Computed values

[MS2] trigonal Ga₂AlAs₃ [No. 156], iron atom occupying a gallium lattice site (FeGa) (site 3 of 4), substitution level 1/12: cell spin magnetic moment = 4.942 μB, highest spin moment of any atom = 3.385 μB
[PBE+D3(BJ)] trigonal ordered Sn₀.₇₅Ge₀.₂₅Se₂ [No. 164], ultrathin sheet, number of layers: 1: electron affinity (EA) = 5.43 eV